r2SCAN+rVV10 run on (2×1) Si(100) with one hydrogen atom chemisorbed on each atom of the surface dimers, etch step (*Si)2(*SiH)SiF + HF(g) → (*Si)2SiF2 + *SiH2 (HF breaking the Si-Si dimer bond; doped with As; As in place of a subsurface Si, two bonds from the site), 1.18 nm² supercell (remark: a state is metallic, and so sensitive to the k-mesh; for very heavy doping, and the dopant's effect is uncertain by about 0.1 eV) finished: zero-point correction to the reaction energy (from the separated reactants to the product) = 0.03 eV
r2SCAN+rVV10 run on Cl-terminated Si0.5Ge0.5(100)-(2×1) surface with one Cl per dimer atom, etch step (*Si)2(*SiCl)GeCl → the surface without it + GeCl2(g) (GeCl2 leaving, with its neighbour's Cl), Ge site with initial d(Ge–Cl) = 2.16 Å and d(Ge–Si) = 2.40, 2.41, 2.46 Å, 1.22 nm² supercell (remark: for the first to leave a perfect terrace; one random arrangement of the alloy; other bonds change too) finished: zero-point correction to the reaction energy (to the separated products) = -0.10 eV